Relaxed structures from a DFT study of Tl on Si's site at the perfect screw dislocation in Si (Fd-3m)

They can include metastable forms and reference structures, such as a clean host or a free molecule. Learned potentials proposed many of the starting structures, and made any amorphous part.

The defect in the dipole's cell (Si575Tl, net moment 1 μB), relaxed in r2SCAN:
576
Lattice="20.3435 -18.8596 1.9249 19.8426 18.8596 -1.9245 0 0 15.3992" pbc="T T T"
Si 28.892 9.819 -0.966
Si 13.284 8.965 -0.683
Si 26.658 9.08 -0.746
Si 24.426 5.968 -0.561
Si 13.278 6.61 -0.62
Si 24.413 13.009 -0.58
Si 17.761 5.878 -0.459
Si 19.979 6.685 -0.453
Si 19.972 9.042 -0.495
Si 15.504 9.773 -0.55
Si 22.194 9.847 -0.541
Si 15.504 12.131 -0.518
Si 22.189 12.205 -0.488
Si 17.723 12.934 -0.446
Si 17.787 3.524 -0.318
Si 17.704 15.289 -0.317
Si 19.915 16.106 -0.295
Si 15.73 0.365 -0.023
Si 39.068 0.388 0.003
Si 19.854 18.457 -0.049
Si 13.566 -0.453 0.053
Si 5.596 0.442 0.08
Si 28.819 0.558 0.176
Si 24.652 -3.491 0.417
Si 13.503 -2.811 0.363
Si 5.486 2.787 0.36
Si 34.528 3.473 0.377
Si 32.309 2.654 0.492
Si 11.318 -3.701 0.644
Si 26.865 -2.666 0.583
Si 7.717 3.51 0.612
Si 11.307 -6.019 0.716
Si 7.71 5.885 0.711
Si 30.023 6.678 0.833
Si 29.144 -9.035 0.931
Si 29.146 -6.671 0.857
Si 30.025 9.034 0.911
Si 9.055 -6.683 1.038
Si 9.926 9.015 0.982
Si 27.77 6.012 1.148
Si 9.925 6.652 1.058
Si 31.362 -5.902 1.189
Si 27.763 3.695 1.203
Si 12.162 9.761 1.197
Si 25.546 9.848 1.231
Si 31.356 -3.528 1.279
Si 25.545 12.213 1.295
Si 6.764 -2.664 1.376
Si 12.201 2.678 1.355
Si 14.408 5.845 1.351
Si 16.63 6.646 1.441
Si 23.321 6.71 1.397
Si 16.625 9.003 1.391
Si 23.317 9.067 1.368
Si 18.846 9.807 1.43
Si 14.381 12.913 1.395
Si 4.546 -3.487 1.496
Si 33.587 -2.803 1.528
Si 25.542 2.887 1.462
Si 14.422 3.487 1.497
Si 21.101 5.907 1.479
Si 18.839 12.162 1.473
Si 21.057 12.969 1.46
Si 10.283 -0.55 1.605
Si 18.911 2.737 1.64
Si 21.121 3.551 1.612
Si 21.03 15.323 1.601
Si 25.445 0.578 1.71
Si 33.486 -0.457 1.791
Si 23.342 -0.362 1.917
Si 2.2 0.417 1.904
Si 12.401 0.354 1.887
Si 18.981 0.387 1.91
Si 35.707 0.36 1.898
Si 16.776 -0.43 1.96
Si 6.676 -0.339 2.027
Si 19.16 -16.12 2.175
Si 21.37 -15.304 2.2
Si 21.299 -3.525 2.228
Si 16.831 -2.783 2.193
Si 21.349 -12.949 2.334
Si 19.093 -6.693 2.345
Si 14.619 -3.588 2.294
Si 23.519 -2.706 2.286
Si 35.656 2.704 2.254
Si 4.361 3.576 2.286
Si 16.885 -12.217 2.369
Si 23.567 -12.145 2.413
Si 16.878 -9.858 2.422
Si 23.567 -9.786 2.449
Si 19.1 -9.052 2.385
Si 14.633 -5.942 2.421
Si 21.313 -5.884 2.361
Si 14.662 -13.022 2.454
Si 25.793 -6.619 2.534
Si 10.153 -2.774 2.512
Si 31.169 3.505 2.534
Si 12.417 -9.087 2.617
Si 25.786 -8.977 2.591
Si 12.418 -6.739 2.627
Si 28.039 -3.48 2.638
Si 29.024 0.589 2.604
Si 28.032 -5.858 2.722
Si 8.812 2.869 2.659
Si 31.165 5.863 2.684
Si 8.709 0.562 2.933
Si 28.893 9.826 2.892
Si 7.934 -5.868 3.03
Si 28.928 2.863 3.029
Si 32.509 -6.747 3.114
Si 11.058 5.848 3.051
Si 26.663 6.709 3.139
Si 26.663 9.068 3.134
Si 7.946 -3.499 3.152
Si 30.263 -2.779 3.229
Si 11.059 3.482 3.188
Si 13.282 6.634 3.235
Si 13.277 8.996 3.172
Si 24.438 5.932 3.322
Si 15.504 9.781 3.301
Si 22.19 9.84 3.307
Si 15.498 12.137 3.331
Si 24.409 12.998 3.259
Si 34.716 -3.59 3.446
Si 24.449 3.574 3.441
Si 17.754 5.87 3.389
Si 19.974 6.678 3.394
Si 19.969 9.034 3.352
Si 22.187 12.196 3.358
Si 17.718 12.941 3.405
Si 36.928 -2.785 3.548
Si 3.396 -2.718 3.479
Si 15.56 2.698 3.478
Si 17.776 3.513 3.528
Si 17.696 15.297 3.537
Si 22.237 2.772 3.559
Si 19.907 16.108 3.56
Tl 26.855 -0.325 3.718
Si 3.243 -0.378 3.818
Si 36.878 -0.431 3.776
Si 15.6 0.356 3.834
Si 22.285 0.423 3.833
Si 39.084 0.384 3.829
Si 19.835 18.458 3.825
Si 13.376 -0.46 3.934
Si 20.097 -0.4 3.863
Si 5.407 0.437 3.899
Si 32.547 0.353 3.851
Si 22.495 -16.093 4.099
Si 18.031 -15.346 4.133
Si 17.952 -3.567 4.133
Si 20.164 -2.751 4.117
Si 30.432 -0.549 4.081
Si 13.488 -2.804 4.212
Si 5.473 2.795 4.212
Si 34.52 3.487 4.241
Si 18.006 -12.99 4.273
Si 24.688 -12.93 4.34
Si 20.226 -12.183 4.268
Si 20.217 -9.826 4.312
Si 15.757 -6.723 4.334
Si 22.43 -6.668 4.313
Si 17.974 -5.921 4.263
Si 24.647 -3.503 4.29
Si 13.55 -12.232 4.426
Si 15.761 -9.079 4.363
Si 22.438 -9.025 4.36
Si 24.65 -5.866 4.42
Si 32.298 2.677 4.369
Si 26.91 -12.148 4.514
Si 13.544 -9.882 4.495
Si 26.911 -9.793 4.531
Si 11.257 -3.528 4.458
Si 26.9 -2.845 4.531
Si 7.657 3.686 4.499
Si 11.265 -5.902 4.553
Si 7.669 6.005 4.577
Si 29.15 -6.686 4.714
Si 30.016 6.643 4.675
Si 29.142 -9.045 4.778
Si 9.93 9.023 4.835
Si 30.016 9.008 4.756
Si 9.05 -6.67 4.897
Si 9.922 6.665 4.903
Si 31.404 -6.023 5.028
Si 27.801 5.855 5.01
Si 31.422 -3.705 5.096
Si 27.811 3.466 5.091
Si 12.16 9.774 5.075
Si 25.531 9.869 5.077
Si 25.531 12.223 5.147
Si 6.773 -2.697 5.196
Si 12.211 2.648 5.232
Si 14.407 5.832 5.198
Si 23.311 6.71 5.248
Si 16.625 9 5.239
Si 23.311 9.068 5.217
Si 4.552 -3.505 5.334
Si 21.093 5.908 5.329
Si 16.629 6.641 5.291
Si 18.848 9.806 5.278
Si 18.843 12.163 5.319
Si 14.386 12.912 5.255
Si 21.063 12.972 5.307
Si 33.606 -2.813 5.379
Si 25.571 2.757 5.365
Si 14.43 3.469 5.35
Si 21.041 15.329 5.446
Si 8.689 0.532 5.454
Si 18.9 2.737 5.487
Si 21.111 3.553 5.462
Si 33.686 -0.456 5.692
Si 6.571 -0.373 5.732
Si 18.961 0.385 5.736
Si 16.772 -0.435 5.762
Si 23.375 -0.387 5.806
Si 2.198 0.415 5.803
Si 25.55 0.424 5.821
Si 35.845 0.361 5.768
Si 12.297 0.322 5.88
Si 19.165 -16.125 6.02
Si 21.376 -15.315 6.046
Si 16.822 -2.786 6.033
Si 14.612 -3.596 6.138
Si 21.277 -3.538 6.08
Si 23.49 -2.731 6.146
Si 35.677 2.701 6.097
Si 4.357 3.573 6.143
Si 21.352 -12.96 6.182
Si 16.884 -12.213 6.223
Si 19.097 -9.053 6.238
Si 19.087 -6.698 6.2
Si 21.305 -5.894 6.214
Si 14.663 -13.015 6.317
Si 23.571 -12.158 6.263
Si 16.876 -9.856 6.276
Si 23.562 -9.803 6.299
Si 14.629 -5.951 6.262
Si 12.405 -9.094 6.439
Si 25.789 -9.026 6.437
Si 12.406 -6.736 6.43
Si 25.784 -6.666 6.382
Si 8.82 2.754 6.365
Si 31.122 3.474 6.416
Si 28.041 -3.592 6.507
Si 10.163 -2.884 6.504
Si 31.133 5.844 6.541
Si 28.024 -5.936 6.605
Si 30.351 -0.578 6.626
Si 28.889 9.81 6.734
Si 10.263 -0.579 6.782
Si 7.917 -5.864 6.888
Si 30.274 -2.888 6.939
Si 11.04 5.844 6.894
Si 26.654 6.711 6.937
Si 32.508 -6.732 7.012
Si 7.915 -3.499 7.03
Si 11.027 3.477 7.01
Si 13.284 8.963 7.016
Si 26.656 9.063 6.952
Si 28.91 2.744 7.051
Si 13.278 6.608 7.079
Si 15.503 9.772 7.15
Si 24.412 13.009 7.118
Si 17.759 5.877 7.241
Si 24.435 5.925 7.158
Si 19.978 6.684 7.248
Si 19.971 9.04 7.204
Si 22.193 9.846 7.158
Si 15.505 12.129 7.182
Si 22.188 12.204 7.211
Si 34.716 -3.594 7.303
Si 3.415 -2.72 7.32
Si 15.576 2.705 7.337
Si 24.444 3.565 7.286
Si 17.723 12.933 7.254
Si 36.925 -2.784 7.41
Si 22.229 2.762 7.401
Si 17.785 3.523 7.383
Si 17.705 15.288 7.384
Si 19.914 16.107 7.404
Si 32.389 0.316 7.546
Si 3.373 -0.377 7.677
Si 20.039 -0.407 7.71
Si 36.888 -0.434 7.679
Si 15.729 0.363 7.676
Si 22.23 0.411 7.675
Si 39.072 0.388 7.706
Si 19.857 18.458 7.652
Si 13.565 -0.454 7.752
Si 26.652 -0.394 7.758
Si 5.597 0.441 7.78
Si 22.489 -16.092 7.96
Si 18.043 -15.338 7.978
Si 17.934 -3.569 7.983
Si 20.143 -2.757 7.967
Si 28.775 0.524 7.965
Si 18.014 -12.985 8.121
Si 20.232 -12.18 8.114
Si 17.959 -5.924 8.114
Si 24.638 -3.514 8.124
Si 13.501 -2.813 8.062
Si 5.486 2.785 8.06
Si 34.525 3.468 8.078
Si 24.688 -12.932 8.201
Si 20.221 -9.825 8.161
Si 15.749 -9.085 8.215
Si 22.441 -9.022 8.208
Si 15.741 -6.728 8.186
Si 22.433 -6.667 8.162
Si 32.306 2.643 8.194
Si 13.523 -12.234 8.279
Si 13.521 -9.87 8.344
Si 24.656 -5.871 8.263
Si 11.317 -3.704 8.343
Si 26.863 -2.718 8.286
Si 7.717 3.507 8.313
Si 26.904 -12.134 8.414
Si 26.908 -9.785 8.412
Si 11.305 -6.024 8.415
Si 7.71 5.881 8.413
Si 30.013 6.666 8.532
Si 29.15 -9.062 8.645
Si 29.157 -6.708 8.583
Si 30.02 9.025 8.611
Si 9.053 -6.69 8.737
Si 9.93 9.003 8.694
Si 9.927 6.642 8.764
Si 31.367 -5.91 8.892
Si 27.747 3.678 8.918
Si 27.761 5.998 8.853
Si 12.163 9.757 8.899
Si 25.546 9.847 8.925
Si 31.365 -3.534 8.98
Si 25.545 12.212 8.991
Si 6.763 -2.665 9.075
Si 12.2 2.677 9.054
Si 14.406 5.844 9.051
Si 16.628 6.646 9.14
Si 23.32 6.708 9.095
Si 16.624 9.002 9.091
Si 23.317 9.066 9.064
Si 18.845 9.807 9.129
Si 14.383 12.911 9.096
Si 4.545 -3.487 9.195
Si 33.593 -2.805 9.23
Si 25.563 2.788 9.216
Si 14.42 3.486 9.196
Si 21.1 5.905 9.179
Si 18.839 12.163 9.173
Si 21.055 12.972 9.158
Si 10.281 -0.551 9.303
Si 18.908 2.736 9.341
Si 21.12 3.548 9.315
Si 21.03 15.325 9.3
Si 33.482 -0.458 9.491
Si 23.325 -0.386 9.634
Si 2.202 0.418 9.604
Si 12.399 0.353 9.585
Si 18.961 0.386 9.625
Si 25.491 0.432 9.576
Si 35.706 0.359 9.598
Si 16.762 -0.433 9.667
Si 6.676 -0.34 9.727
Si 19.16 -16.121 9.875
Si 21.37 -15.305 9.9
Si 21.272 -3.541 9.925
Si 16.825 -2.786 9.895
Si 21.348 -12.95 10.034
Si 19.085 -6.702 10.046
Si 14.614 -3.591 9.994
Si 23.483 -2.727 9.98
Si 35.659 2.703 9.953
Si 4.362 3.576 9.986
Si 16.88 -12.222 10.069
Si 23.566 -12.148 10.113
Si 16.873 -9.863 10.123
Si 23.565 -9.79 10.15
Si 19.095 -9.058 10.085
Si 14.628 -5.946 10.122
Si 21.303 -5.895 10.061
Si 14.657 -13.028 10.155
Si 25.79 -6.631 10.234
Si 10.153 -2.775 10.21
Si 31.156 3.48 10.236
Si 12.412 -9.093 10.317
Si 25.785 -8.986 10.292
Si 12.414 -6.745 10.328
Si 28.041 -3.504 10.321
Si 28.029 -5.872 10.428
Si 8.812 2.867 10.36
Si 31.152 5.846 10.382
Si 28.804 0.554 10.492
Si 8.709 0.561 10.633
Si 28.892 9.829 10.59
Si 7.934 -5.869 10.729
Si 32.513 -6.752 10.816
Si 28.907 2.863 10.755
Si 11.059 5.843 10.755
Si 26.659 6.721 10.835
Si 26.661 9.076 10.83
Si 7.946 -3.5 10.851
Si 30.258 -2.783 10.921
Si 11.06 3.479 10.891
Si 13.283 6.633 10.936
Si 13.278 8.995 10.873
Si 24.436 5.936 11.015
Si 15.504 9.78 11.001
Si 22.187 9.847 10.999
Si 15.499 12.136 11.032
Si 24.409 12.999 10.956
Si 34.717 -3.592 11.149
Si 24.45 3.58 11.138
Si 17.752 5.871 11.088
Si 19.971 6.679 11.093
Si 19.969 9.036 11.051
Si 22.186 12.202 11.054
Si 17.718 12.941 11.106
Si 36.928 -2.785 11.249
Si 3.396 -2.717 11.178
Si 15.558 2.698 11.178
Si 17.773 3.515 11.227
Si 17.696 15.297 11.238
Si 22.241 2.768 11.26
Si 19.907 16.109 11.26
Si 26.775 -0.339 11.425
Si 3.244 -0.377 11.519
Si 36.879 -0.431 11.475
Si 15.589 0.356 11.538
Si 22.283 0.418 11.545
Si 32.513 0.357 11.536
Si 39.085 0.386 11.529
Si 19.835 18.459 11.524
Si 13.368 -0.461 11.636
Si 20.093 -0.402 11.569
Si 5.408 0.437 11.599
Si 22.496 -16.092 11.799
Si 18.033 -15.344 11.832
Si 17.948 -3.569 11.835
Si 20.158 -2.753 11.819
Si 30.398 -0.557 11.8
Si 13.487 -2.804 11.913
Si 5.473 2.796 11.912
Si 34.525 3.489 11.938
Si 18.008 -12.988 11.973
Si 24.688 -12.93 12.041
Si 20.228 -12.179 11.968
Si 20.221 -9.821 12.012
Si 15.754 -6.727 12.034
Si 22.438 -6.656 12.011
Si 17.971 -5.924 11.964
Si 24.638 -3.485 11.966
Si 13.539 -12.243 12.126
Si 15.756 -9.084 12.063
Si 22.443 -9.015 12.059
Si 24.661 -5.848 12.113
Si 26.858 -2.662 12.095
Si 32.304 2.682 12.069
Si 26.91 -12.15 12.215
Si 13.538 -9.89 12.195
Si 26.911 -9.795 12.233
Si 11.256 -3.527 12.158
Si 7.657 3.686 12.199
Si 11.265 -5.901 12.252
Si 7.669 6.005 12.277
Si 29.147 -6.684 12.417
Si 30.022 6.656 12.373
Si 29.14 -9.044 12.482
Si 9.93 9.024 12.535
Si 30.02 9.018 12.454
Si 9.05 -6.668 12.596
Si 9.922 6.666 12.604
Si 31.403 -6.024 12.725
Si 27.803 5.897 12.71
Si 31.415 -3.706 12.796
Si 27.807 3.527 12.789
Si 12.16 9.775 12.775
Si 25.53 9.876 12.775
Si 25.531 12.228 12.846
Si 6.773 -2.696 12.895
Si 12.212 2.647 12.934
Si 14.407 5.832 12.899
Si 23.303 6.733 12.931
Si 16.626 9.001 12.94
Si 23.307 9.083 12.908
Si 4.553 -3.503 13.032
Si 21.092 5.911 13.026
Si 16.629 6.642 12.992
Si 18.848 9.807 12.977
Si 18.844 12.164 13.019
Si 14.384 12.914 12.954
Si 21.064 12.973 13.007
Si 33.599 -2.811 13.077
Si 25.579 2.797 13.062
Si 14.43 3.47 13.051
Si 21.041 15.329 13.146
Si 8.689 0.532 13.154
Si 18.899 2.739 13.184
Si 21.11 3.555 13.158
Si 33.671 -0.451 13.377
Si 6.571 -0.372 13.432
Si 18.955 0.387 13.435
Si 25.695 0.452 13.357
Si 16.768 -0.434 13.462
Si 23.466 -0.365 13.471
Si 2.198 0.416 13.502
Si 35.836 0.362 13.458
Si 12.295 0.323 13.583
Si 19.167 -16.124 13.719
Si 21.378 -15.313 13.746
Si 16.824 -2.784 13.735
Si 14.614 -3.594 13.839
Si 21.291 -3.524 13.777
Si 23.507 -2.707 13.835
Si 35.679 2.703 13.796
Si 4.358 3.576 13.842
Si 21.355 -12.956 13.882
Si 16.885 -12.21 13.921
Si 19.1 -9.047 13.937
Si 19.094 -6.691 13.899
Si 21.314 -5.881 13.913
Si 14.664 -13.013 14.015
Si 23.573 -12.152 13.963
Si 16.879 -9.853 13.975
Si 23.566 -9.795 13.998
Si 14.631 -5.948 13.962
Si 12.408 -9.088 14.138
Si 25.793 -9.012 14.134
Si 12.408 -6.731 14.129
Si 25.787 -6.649 14.076
Si 28.005 -3.49 14.148
Si 8.82 2.755 14.065
Si 31.138 3.494 14.108
Si 10.163 -2.882 14.204
Si 31.143 5.861 14.238
Si 28.011 -5.861 14.269
Si 30.383 -0.584 14.295
Si 10.263 -0.578 14.485
Si 7.918 -5.861 14.588
Si 30.26 -2.882 14.633
Si 11.041 5.845 14.593
Si 26.654 6.734 14.639
Si 32.505 -6.73 14.711
Si 7.916 -3.497 14.73
Si 28.925 2.785 14.719
Si 11.027 3.478 14.71
Si 24.426 3.63 14.947
Si 34.711 -3.592 15.002
Si 3.416 -2.72 15.02
Si 15.577 2.706 15.037
Si 36.922 -2.783 15.108
Si 22.232 2.774 15.096
Si 32.398 0.326 15.245
Si 22.273 0.418 15.339
Si 3.373 -0.376 15.376
Si 20.068 -0.399 15.387
Si 36.88 -0.433 15.373
Si 26.678 -0.341 15.394
Si 22.49 -16.09 15.66
Si 18.044 -15.337 15.678
Si 17.948 -3.561 15.683
Si 20.161 -2.747 15.666
Si 18.016 -12.982 15.82
Si 20.234 -12.176 15.813
Si 17.967 -5.917 15.812
Si 24.69 -12.928 15.899
Si 20.226 -9.819 15.86
Si 15.754 -9.078 15.914
Si 22.446 -9.013 15.907
Si 15.748 -6.721 15.885
Si 22.442 -6.655 15.861
Si 13.531 -12.224 15.978
Si 13.527 -9.861 16.043
Si 24.665 -5.852 15.96
Si 26.904 -12.127 16.113
Si 26.908 -9.775 16.109
